Calculated properties

r2SCAN+U predicts that CrVO3 in Ibca has a theoretical density of 4.91 g cm⁻³ and a formation energy with respect to competing phases of 23 meV/atom.